crystal & space group & case & functional & remark & result \\
\hline
potassium aluminum thallium iodide (K$_{2}$AlTlI$_{6}$) & No. 146 & - & PET-OMat-S (machine-learned potential) & - & ΔE$_{f}$ -1.07 eV atom⁻¹ \\
mercury indium gallium telluride (HgInGaTe$_{4}$) & No. 82 & - & TASK & - & hole effective mass m$_{h}$* harmonically averaged over directions 0.227 mₑ \\
PdAu3 & Imm2 & - & DFT-PBEsol & - & ρ 17.70 g/cm^3; avg. NN distance r$_{NN}$ 2.824 Å; a-axis length 2.846 Å; unit cell dimension b 18.76 Å; unit-cell edge length c 4.901 Å; mean bond length at the Pd site for 12-fold coordination 2.846 Å \\
intermetallic Co$_{4}$HfV$_{3}$ & No. 229 & - & r²SCAN-L & - & volume 13.1 Å³ per atom \\
Ca$_{2}$Mn$_{4}$N$_{2}$AsP & No. 38 & - & PET-OMat-S (machine-learned potential) & not the ground state & aggregate shear-wave velocity V$_{S}$ 3.604 km/s; Debye temperature from elastic wave velocities 502.9 K \\
ordered SrSe$_{0.25}$S$_{0.5}$Te$_{0.25}$ & No. 47 & in the unit cell of Ba$_{4}$SeS$_{2}$Te & DFT-HSE06 & - & lowest q = 0 optical phonon frequency ν$_{opt}$ (minus sign if imaginary) -31.20 cm-1 \\
LaZrCu2Sb2 & P-3m1 & - & DFT-PBEsol & - & electron-phonon resistivity at 300 K 52.8 uOhm cm \\
Fe2Pt3Ni & C2/m & - & rVV10 & - & total magnetic moment per atom 1.25 μ_B/atom \\